At the HSE06+rVV10 on r2SCAN+rVV10 geometries level, one Al atom on a free-standing trigonal-prismatic (1H) MoTe<sub>2</sub> monolayer lacking one Te atom in the upper face and the Te atom directly beneath it (remark: not checked against measurements; may not be converged; a trap on the path costs more to leave; leaving the opening costs more; this method shows no barrier at that structure) shows a penetration barrier through the sheet from the landing site of -0.04 eV.

At the transition-state theory on rev-vdW-DF2//r2SCAN+rVV10 level, the reaction MoO2Cl2 → MoO2Cl* + Cl* on Mo native oxide, modeled as a-MoO<sub>3</sub> with 4.1 OH/nm² (10 Pa gas pressure, 1.46 nm² cell) (remark: this method missed its lab check on sticking probabilities; a lower path may exist; from a constrained structure, not a true saddle; one patch of a glass that a learned potential made; the product can fall back, so it assumes a further step that takes 1 s; the product isn't quite the equation's; with estimated vibrations) shows a log10 of the net turnover frequency in s⁻¹ at 150 °C, neglecting competing reactions of -9.1, a log10 of the net turnover frequency in s⁻¹ at 250 °C, neglecting competing reactions of -10.0, a log10 of the net turnover frequency in s⁻¹ at 350 °C, neglecting competing reactions of -10.5 and a log10 of the net turnover frequency in s⁻¹ at 450 °C, neglecting competing reactions of -10.9.

According to r2SCAN+rVV10, bis(tert-butylimido)bis(dimethylamido)molybdenum adsorbed on a full inhibitor layer of (dimethylamino)trimethylsilane (bound by SiMe3(NMe2) → SiC5H14N* + ½ H2; 2.0 per nm²), less one molecule per cell, on bare W(110) (1.48 nm² cell) (remark: the inhibitors move aside, over an unknown barrier) has a shortest distance from the molecule's N to the surface's W of 2.03 Å, a shortest distance from the molecule's Mo to the surface's W of 2.74 Å, a h(Mo) of the precursor above the uppermost heavy atom of the unperturbed layer of -2.5 Å and an adsorbate net charge from Bader analysis of -1.14 e.

At the transition-state theory on r2SCAN+rVV10 level, the reaction Mo(C6H6)(C6H6·H)* + H2 → MoH(C6H6)* + C6H6·H2 on amorphous SiO2 with 4.1 OH per nm², carrying the product of O-H* + Mo(C6H6)2 → O-Mo(C6H6)(C6H6·H)* (1.45 nm² cell, gas at 10 Pa) (remark: not checked against measurements; a lower path may exist; one patch of a glass that a learned potential made; the precursor's own reaction is doubtful; the saddle covers only part of the step; the slab has a lower form) shows a log10(A / s⁻¹) for the reaction from the adsorbed state at 250 °C of 11.0 and a decadic logarithm of the rate coefficient in s⁻¹ for reaction out of the adsorbed state at 250 °C of 2.3.

According to r2SCAN meta-GGA, a pair made of an interstitial H atom and O on the As site in aluminium arsenide (AlAs) (charge 0, Cs symmetry, local vibrational mode: the 6th highest of 10 found about its light atoms, mostly of atoms other than the defect's H and O, in a phonon gap) (remark: further local modes may be missing) has a normalised kinetic energy distribution (KED) weight of the As atom contributing less to the mode out of 2 nearby of 0.04.

At the LAK on r2SCAN geometries level, an O atom (bonded to 1 In, 1 Ga and 1 Zn; 2.78 Å from the defect) at interstitial H (charge -1; as a hydroxyl; nearest metals Ga at 2.5 Å, In at 2.7 Å, In at 2.9 Å, In at 2.9 Å and Zn at 3.0 Å) in amorphous InGaZnO<sub>4</sub> (remark: such values missed their lab check; a learned potential made the glass; it may ionize in a larger cell; metals trap two of the electrons, and in HSE06 such forms are almost never as stable as charge +1; includes a lasting rearrangement of the glass) shows a C_Q(¹⁷O) of 4.34 MHz.

According to CCSD(T)//PBE0-D3(BJ), the gas-phase reaction GeH3(NiPr2) → GeH3(NHiPr) + propene (remark: not checked against measurements) has an enthalpy of activation at 298 K (one step) of 265.0 kJ/mol.

At the DLPNO-CCSD(T)/CBS//B3LYP-D4 plus ωB97M-V/SMD solvation with no outer waters level, the displacement of 3 H<sub>2</sub>O from [Cd(H<sub>2</sub>O)<sub>7</sub>]²⁺(aq) by C<sub>2</sub>H<sub>4</sub>NO<sub>2</sub>⁻(aq) to form [Cd(C<sub>2</sub>H<sub>4</sub>NO<sub>2</sub>)(H<sub>2</sub>O)<sub>4</sub>]⁺(aq) (ligand, in any protonation state: glycinate) (remark: the same calculation in ωB97M-V/SMD missed its lab check; the method's mean absolute error on like measurements is 9.5 log units) shows a log₁₀ K<sub>bind</sub> (25 °C) of 14.6.